First-principles data

crystal & space group & method & calculated band gap Eg [eV] \\
\hline
WOI4 & I4/m & r2SCAN+rVV10 & 0.00 \\